DFT results

Compound & Symmetry & System & Functional & Remark & Surface energy σ [J m-2] \\
\hline
In2Ga2AlP5 & R3m & (11-20)-oriented surface, slab thickness = 7.9 Å & PBEsol & - & 0.74 \\
β-germanium(IV) nitride & - & (0001)-oriented surface, slab thickness = 7.7 Å & revPBE & doubtful: it includes the strain energy of another functional's geometry & 1.81 \\
PbGe & F-43m & (110)-oriented surface, slab thickness = 9.1 Å & PET-OMAD-S (machine-learned potential) & - & 0.59 \\
YF3 (yttrium trifluoride) & P-3m1 & (10-10)-oriented surface, slab thickness = 10.2 Å & PBEsol & - & 0.40 \\
TiNbO4 & Cmmm & (100)-oriented surface, slab thickness = 6.6 Å & PBEsol & - & 0.64 \\
wurtzite indium(III) nitride & - & (10-10)-oriented surface, slab thickness = 9.3 Å & PBE & - & 1.17 \\
CaN2 (calcium pernitride) & I4/mmm & (100)-oriented surface, slab thickness = 5.4 Å & PBEsol & doubtful: it includes the strain energy of another functional's geometry & 0.67 \\
ScBSe3 & I-4m2 & (100)-oriented surface, slab thickness = 7.2 Å & LDA & doubtful: it includes the strain energy of another functional's geometry & 0.54 \\
CuInSTe & R3m & (11-20)-oriented surface, slab thickness = 4.2 Å & PBEsol & - & 0.27 \\
D019 Ti3Ga & P63/mmc & (0001) surface, 16.1 Å film & PBEsol & - & 2.17 \\
chromium gallium carbide MAX phase & - & (11-20)-oriented surface, slab thickness = 7.1 Å & PBEsol & doubtful & 2.80 \\
PdPtF6 & R-3 & (11-20)-oriented surface, slab thickness = 10.5 Å & PET-MAD-S 1.6 (machine-learned potential) & - & 0.63 \\
TaMo5 & Cmmm & (010)-oriented surface, slab thickness = 6.7 Å & MACE-MPA-0 (machine-learned potential) & - & 2.95 \\
zircon-type yttrium vanadate & - & (110)-oriented surface, slab thickness = 7.5 Å & PBEsol & - & 0.82 \\
CdZnNF & P3m1 & (11-20)-oriented surface, slab thickness = 8.5 Å & PBEsol & - & 0.67 \\
InSb (indium(III) antimonide) & Pa-3 & (001)-oriented surface, slab thickness = 7.9 Å & PBEsol & - & 0.34 \\
LiGaS2 (lithium gallium sulfide) & Pmn21 & (100)-oriented surface, slab thickness = 13.3 Å & MACE-MPA-0+D3(BJ) (machine-learned potential) & - & 0.54 \\
TaNbW2Mo2 & Amm2 & (010)-oriented surface, slab thickness = 6.8 Å & SevenNet-0 (machine-learned potential) & - & 2.87 \\
L10 PdPt & P4/mmm & (110)-oriented surface, slab thickness = 13.6 Å & PBEsol & - & 2.12 \\
MgZn3S2Se2 & P3m1 & (11-20)-oriented surface, slab thickness = 6.0 Å & r2SCAN & doubtful: it includes the strain energy of another functional's geometry & 0.46 \\
rock-salt magnesium sulphide & - & (001)-oriented surface, slab thickness = 15.7 Å & LDA & doubtful: it includes the strain energy of another functional's geometry & 0.60 \\
HgGeNAs & P3m1 & (11-20)-oriented surface, slab thickness = 5.8 Å & PBEsol+D3(BJ) & doubtful: it includes the strain energy of another functional's geometry & 0.80 \\
MnP-type platinum monosilicide & - & (001)-oriented surface, slab thickness = 9.0 Å & LDA & doubtful: it includes the strain energy of another functional's geometry & 1.83 \\
Li2GeO3 (lithium metagermanate) & Cmc21 & (100)-oriented surface, slab thickness = 14.5 Å & LAK & doubtful: it includes the strain energy of another functional's geometry & 0.73 \\